Simulation summary

DFT (PBEsol) gives manganese at a Σ5 coincidence-site-lattice symmetric tilt boundary in fcc Cu, (310) plane and [001] tilt axis (areal solute density 1.24 atoms/nm²) (remark: the same calculation in r2SCAN missed its lab check) a ΔE_seg of the lowest-energy segregation site vs. the most stable bulk Cu site (negative = favourable) of -0.39 eV.